Computed values

| formula | space group | case | functional | remark | result |
|---|---|---|---|---|---|
| Ti-Co compound Ti5Co11 | P4mm | (100)-plane biaxial strain: +1.6% | AM05 | - | average DOS within approximately ±0.4 eV of the Fermi level 1.212 states/eV per atom; spin polarization near the Fermi level -25.36 %; largest local magnetic moment (spin contribution) 0.919 μ_B |
| Ti4STe7 | Pm | keeping the Mo4STe7 lattice | rev-vdW-DF2 | - | average DOS within approximately ±0.4 eV of the Fermi level 0.827 states/eV per atom |
| HfVSe4 (hafnium vanadium selenide) | P-3m1 | - | LDA | - | average DOS within approximately ±0.4 eV of the Fermi level 0.514 states/eV per atom; spin polarization near the Fermi level 44.49 %; largest local magnetic moment (spin contribution) 1.041 μ_B |
| La3BiAl2O9 (lanthanum bismuth aluminum oxide) | P4/mmm | - | PBE | doubtful | average DOS within approximately ±0.4 eV of the Fermi level 0.314 states/eV per atom |
| ZrRuCo5Ge6 (zirconium ruthenium cobalt germanide) | Cmm2 | (010) in-plane biaxial strain of +3%, no out-of-plane cell relaxation | PBE | - | average DOS within approximately ±0.4 eV of the Fermi level 0.858 states/eV per atom |
| NbWMo2S8 | P3m1 | - | PBE+D3(BJ) | doubtful: the average over energy may be far from the value at the Fermi level itself, and can even change the other way | average DOS within approximately ±0.4 eV of the Fermi level 0.189 states/eV per atom |
| ReSeS | P-6m2 | - | PBE | - | average DOS within approximately ±0.4 eV of the Fermi level 0.719 states/eV per atom |
| Sn4C3Ge | P63mc | - | LAK | - | average DOS within approximately ±0.4 eV of the Fermi level 0.151 states/eV per atom |
| MoReS2Te2 | Imm2 | (001)-plane biaxial strain: -1% | PBEsol | - | average DOS within approximately ±0.4 eV of the Fermi level 0.371 states/eV per atom; strain energy per atom 1.332 meV/atom; direction-averaged in-plane stress σip (positive for tension) -1.124 GPa |
| Fe-Co-Mn-Ni compound Fe7CoMnNi5 | P4mm | - | PBEsol | doubtful | average DOS within approximately ±0.4 eV of the Fermi level 1.021 states/eV per atom; spin polarization near the Fermi level -12.35 %; largest local magnetic moment (spin contribution) 2.500 μ_B |
| Pt3PdSi4 (platinum palladium silicide) | Pmc21 | -0.5% strain applied along the [100] axis | PBE | - | average DOS within approximately ±0.4 eV of the Fermi level 0.252 states/eV per atom |
| Pd4GeSi | Pmmn | at 6 GPa | r2SCAN | - | average DOS within approximately ±0.4 eV of the Fermi level 0.404 states/eV per atom |
| Si3C2Ge | Cmc21 | at 16 GPa | PBE | doubtful | average DOS within approximately ±0.4 eV of the Fermi level 0.208 states/eV per atom |
| HfZrTa2Te8 (hafnium zirconium tantalum telluride) | P2/m | -2.4% strain applied along the [010] axis | r²SCAN+D3(BJ) | - | average DOS within approximately ±0.4 eV of the Fermi level 0.423 states/eV per atom; strain energy per atom 3.559 meV/atom; uniaxial stress (+ tensile, − compressive) -1.806 GPa |
| WMoSi4 (tungsten molybdenum silicide) | Cmme | (010)-plane biaxial strain: -1% | optB88-vdW | - | average DOS within approximately ±0.4 eV of the Fermi level 0.133 states/eV per atom; strain energy per atom 4.157 meV/atom; direction-averaged in-plane stress σip (positive for tension) -4.828 GPa |
| Pt8Ge3Si5 | Pm | (001)-plane biaxial strain: +1% | rSCAN | - | average DOS within approximately ±0.4 eV of the Fermi level 0.251 states/eV per atom |